Task: estimate the r²SCAN with half a core hole result for an O atom (neighbours Ga at 1.80 Å (which has 4 O), Zn at 1.91 Å (4 O), Zn at 1.92 Å (4 O)) in amorphous gallium-zinc oxide (1:2 Ga:Zn) (defect-free, quenched sample 5, 1 eV broadening, energy scale calibrated to ZnO's measured peak) (remark: such values missed their lab check; a learned potential made the glass).
Answer: onset energy of the oxygen K-edge NEXAFS spectrum at the 0.25 Mb level 532.15 eV, O K-edge XAS centroid (528–548 eV) 539.49 eV, E_peak (O K-edge XAS, peak 1 of 2) 534.5 eV and O K-edge XAS peak position (peak 2 of 2) 538.6 eV

Task: estimate the ωB97M-V//ωB97X-D3(BJ) result for the vapor-phase conversion of In(CH3)3 and TiCl4 into In(CH3)2Cl and Ti(CH3)Cl3 by exchange of ligands (remark: not checked against measurements; part of the path wasn't followed, so the barrier may be higher).
Answer: ΔH‡(298 K) from separated reactants on the singlet surface 1.4 kJ mol⁻¹

Q: What does RPBE on r²SCAN geometries give for Sb impurity in trigonal Ta2C (P-3m1, no. 164) (rich limits set by the pure elements or spontaneous vacancies, ignoring other compounds) (remark: the same calculation in r2SCAN missed its lab check)?
A: The equilibrium activation energy Q for diffusion via Ta vacancies in the Ta-rich limit, measured from its lowest-energy site is 8.11 eV and the equilibrium Ea for Ta-vacancy-assisted diffusion from the ground-state site, C-rich is 7.12 eV.

Q: What does optB88-vdW//rev-vdW-DF2 give for RuF5 adsorbed on Ru(0001) already carrying 11.8 F adatoms per square nanometre (1.02 nm² cell) (remark: the same calculation in rev-vdW-DF2 missed its lab check on clean surfaces; an adsorbed state may be short-lived)?
A: The adsorption energy E_ads (negative = bound) is -0.33 eV and the ΔE_ads relative to the clean surface (positive = weaker adsorption) is 4.18 eV.

Q: What does r²SCAN+rVV10 give for the reaction Hf-O + H2 → Hf-H + H-O of one molecule with one Hf-O bond in a-HfAl2O5 (at one 2.09 Å bond picked for a low transition state, with the attacked Hf bonded to 6 O, and the leaving O to 2 Al and 1 Hf at angles of 99° and 111° to the bond) (remark: barely checked against measurements; a learned potential made the glass; other bonds change too; probably about 0.2 eV too low, to judge by coupled cluster on molecules; the search is unsure in glasses with a metal; the attacked bond doesn't fully break)?
A: The transition-state energy relative to the gas-phase molecule and pristine glass is 1.30 eV.

Q: What does DFT-r2SCAN give for a Ga atom (bonded to 4 O; 3.60 Å from the defect) at an O vacancy (charge 0; the missing O was bonded to 3 Ga; nearest metals Ga at 1.6 Å, Ga at 1.8 Å, Ga at 2.1 Å, Ga at 3.1 Å and Ga at 3.3 Å) in amorphous Ga2O3 (remark: not checked against measurements; a learned potential made the glass; with the core hole its sign may differ)?
A: The initial-state Ga 1s core-level shift (CLS) from the mean Ga binding energy in the defect-free film is 0.17 eV and the defect-induced initial-state shift in the Ga 1s binding energy of the same atom is -0.03 eV.

Task: estimate the DFT-HSE06 result for P on S's site in stibnite Sb2S3 (Pnma) (on the 4c site with 3 Sb neighbours at a mean 2.72 Å, with the pure elements as reservoirs) (remark: not checked against measurements).
Answer: midgap formation energy 1.13 eV, favoured charge state with the Fermi energy at the middle of the band gap -1 e and defect formation energy ΔHD,q (q = -1, EF = EV) 2.05 eV

Task: estimate the HSE06-D3(BJ)//r²SCAN+rVV10 result for the reaction HfCl* + 3 F* → Hf vacancy + HfF3Cl(g) at a top Hf atom (originally bonded to 6 F) on HfF4(-111) (1.78 nm² cell) (remark: not checked against measurements).
Answer: energy to desorb the etch product 2.78 eV

Task: estimate the BEEF-vdW on rescaled rev-vdW-DF2 geometries result for Ir_Si in TiSi(210) (Si/Ti-terminated, site depth 3.4 Å) (axes b < c < a) (remark: the same calculation in rev-vdW-DF2 missed its lab check on pure metals).
Answer: E_sub (Ir replacing Si, solid Ir and Si as references) 0.71 eV and E_seg (vs. equivalent site 5.0 Å deep, negative when this site is preferred) -0.14 eV

Task: estimate the DD-r²SCAN result for an iron-on-titanium substitution (Fe_Ti) in anatase TiO2 (I41/amd, no. 141) (net spin 4 μB at charge +2 and 3 μB at charge +1) (remark: the same atoms are lower as another defect; the spin is unsure; such values missed their lab check).
Answer: 0 K emission peak width (FWHM) for capture of a CBM electron by the +2 charge state 0.59 eV

Q: What does DFT-r2SCAN give for a Si dangling bond (backed by two Si and one Ge) with added Cl near the interface of HfO2/SiO2 on Si0.5Ge0.5(001) strained to Si (0.6 Å into the Si0.5Ge0.5 from interface 1, the upper (001) face of Si0.5Ge0.5 against SiO2) (remark: one site in one model; shallow levels aren't counted; a lower structure may be missing)?
A: The stable charge from the valence band maximum to the conduction band minimum of Si0.5Ge0.5 is 0.00 e.

Task: estimate the PBEsol on HSE06 geometries result for iron at a substitutional site (Fe_Ge) in Ge (at the measured lattice, charge -2, spin 2, about D2d symmetry, nucleus: Ge with 4 Ge at 2.44 to 2.45 Å, 7.99 Å from the atom with the most spin, mean of 4 alike) (remark: another electronic state than HSE06's; the isotropic part lacks core polarization).
Answer: isotropic ⁷³Ge hyperfine constant -1.54 MHz and uniaxial part (A∥ − A_iso)/2 of the Ge-73 hyperfine tensor -0.10 MHz

Q: What does r²SCAN+rVV10 give for the reaction Si-C + HCl → Si-Cl + H-C of one molecule with one Si-C bond in hydrogenated a-SiCN containing 21 atom % H (Si46N32C26H28 supercell) (at the bond with the lowest transition state found) (remark: barely checked against measurements; the glass is a bond-switching model; this glass's gap and easiest reactions may be those of defects; probably about 0.2 eV too low, to judge by coupled cluster on molecules; the molecule may have easier ways to react)?
A: The activation energy Ea from the lowest-energy pre-reaction state at the bond is 1.01 eV.

Task: estimate the r²SCAN-D4/SMD//B3LYP-D4 result for the aqueous cleavage of the Zn-O bond of Zn(OH)(H2O)2-OZn(OH)(H2O)2 (a cluster model of an oxide of In, Ga, Zn or Sn, such as IGZO or ITO) by acetic acid (3 further explicit waters, etchant at 1 mol/L, an alternative to the lowest path found, a path on which the metal first binds the new group) (remark: this method missed its lab check; the metal has fewer neighbors than in many solids, so may react far more easily than its film; the metal may hold too few waters; ωB97M-V's barriers on metals are below measured ones; forms with a further bridge, which can be much lower, were left out).
Answer: Gibbs energy of activation at 25 °C taken as the largest increase from the reactants or any preceding minimum 34.3 kJ mol⁻¹

Task: estimate the HSE06 on r²SCAN geometries result for an In atom (bonded to 5 O; 3.34 Å from the defect) at interstitial H (charge +1; as a hydroxyl; nearest metals Zn at 2.4 Å, In at 2.5 Å, Zn at 2.7 Å, In at 2.7 Å and Ga at 3.0 Å) in amorphous In-Ga-Zn oxide (In:Ga:Zn = 2:1:3) (remark: such values missed their lab check, which had only other elements; a learned potential made the glass; includes a lasting rearrangement of the glass).
Answer: QCC C_Q for In-115 -171 MHz

Task: estimate the DD-r²SCAN result for a rhenium-on-titanium substitution (Re_Ti) in tetragonal SrTiO3 (I4/mcm, no. 140) (net spin 2 μB at charge +1 and 3 μB at charge 0) (remark: depends on the cell's size; may include a distortion of the host itself).
Answer: (+/0) defect level above the top of the valence band 2.60 eV and (+/0) defect level below the bottom of the conduction band 1.15 eV

Task: estimate the DFT-HSE06 result for Sc on Al's site next to interstitial H in wurtzite AlN (P63mc) (net spin 0 μB at charge +1 and 1 μB at charge 0, in a metastable form at charge +1) (remark: one charge is never the lowest (negative U); such energies were too low in their lab check).
Answer: Eem for electron capture at q = +1 (vertical, if radiative) 0.32 eV, vertical photoionization energy for electron emission from charge state 0 5.31 eV, classical (Franck-Condon) emission energy for radiative hole capture at charge 0 0.29 eV and vertical photoionisation energy for hole release from charge state +1 5.27 eV

Q: What does PBEsol ΔSCF on r²SCAN+rVV10 geometries give for an N atom (bonded to 2 C and Hf; one of 3 alike) of intact adsorbed Hf(NEtMe)4 on amorphous Al2O3 with 7.2 OH groups/nm² (coverage 0.45 per nm²) (remark: its lab check passed, but had no case like this; one small patch, and a learned potential made the glass; the surface is metastable, as it has a lower form; at best metastable, as a reacted form is lower)?
A: The N 1s BE (vs. E_vac of the adsorbate-free surface, one-point calibration to experiment) is 403.07 eV.

Q: What does DFT-HSE06 give for a hydrogen interstitial neighboring a nitrogen-on-oxygen substitution (H_i–N_O) in C-type Sc2O3 (in its lowest form at each charge) (remark: the pair may not be bound; not checked against measurements)?
A: The change in charged-state formation energy at EF = VBM, q = -2, hydrostatic ΔV/V = -1.5% is 131 meV, the change in charged-state formation energy at EF = VBM, q = -2, hydrostatic ΔV/V = +1.5% is -130 meV, the strain-induced change in formation energy of the defect in charge state -2 with the Fermi level at the valence band maximum, most favourable orientation, (001) biaxial strain of -2% is 73 meV, the strain-induced change in formation energy of the defect in charge state -2 with the Fermi level at the valence band maximum, most favourable orientation, (001) biaxial strain of +2% is -368 meV, the change in defect formation energy at -1% strain under uniaxial stress along [110] for charge state -2, most favorable orientation, Fermi level at the VBM is -13 meV and the change in defect formation energy at +1% strain under uniaxial stress along [110] for charge state -2, most favorable orientation, Fermi level at the VBM is -91 meV.

Q: What does r²SCAN with half a core hole give for an O atom (neighbours Ga at 1.84 Å (which has 4 O), Ga at 1.86 Å (4 O), In at 2.27 Å (5 O)) in amorphous indium gallium zinc oxide with an atomic ratio of In:Ga:Zn = 2:2:1 (defect-free, quenched sample 6, 1 eV broadening, energy scale calibrated to ZnO's measured peak) (remark: such values missed their lab check; a learned potential made the glass)?
A: The onset energy of the oxygen K-edge NEXAFS spectrum at the 0.25 Mb level is 532.37 eV, the O K-edge XAS centroid (528–548 eV) is 539.07 eV, the E_peak (O K-edge XAS, peak 1 of 4) is 534.0 eV, the O K-edge XAS peak position (peak 2 of 4) is 536.5 eV, the O K-edge XANES peak position (peak 3 of 4) is 541.2 eV and the energy of the 4th of 4 peaks in the oxygen K-edge X-ray absorption spectrum is 546.9 eV.

Q: What does PW6B95-D3(BJ)//ωB97X-D3(BJ) give for the prereaction complex for the insertion HfI4(g) + SiHCl(g) → Hf(SiHClI)I3(g) (singlet) (remark: not checked against measurements)?
A: The enthalpy at 298 K with respect to the infinitely separated reactants is -89.1 kJ mol⁻¹.

Task: estimate the r²SCAN on r²SCAN+rVV10 geometries result for the adsorbed product of the step Ti(NMe2)4 → Ti(NMe2)3* + NMe2* on bare Si(100), with buckled dimers (p(2×2)) (coverage 0.85 per nm²) (remark: the product may have lower forms).
Answer: ΔVL on adsorption with respect to the adsorbate-free substrate -1.63 eV

Q: What does r²SCAN+rVV10 give for fluorinated rutile GeO2(110), with 5.6 terminal F and 5.6 bridging F per nm², after replacing 1.9 O per nm² by 2 F each (1.07 nm² cell) (remark: a rebuilt layer, which a real surface needn't reach; sensitive to the slab's thickness)?
A: The ΔV_vac relative to the unmodified surface, referenced to the bulk-like potential in the slab interior is 0.08 eV.

Task: estimate the harmonic transition-state theory on RPBE//rev-vdW-DF2 result for the surface step Zr(CH3O)(CH3)* → Zr(CH3)* + CH3O* on Al-terminated ZrAl3(110) with the D0₂₃ structure.
Answer: log10(kf/s⁻¹) at 200 °C -1.7, log10(kf/s⁻¹) at 300 °C 0.7, log10(kf/s⁻¹) at 400 °C 2.4 and log₁₀(k_−1/s⁻¹), reverse step, per site with θ = 1 for each reacting adsorbate, T = 300 °C 2.7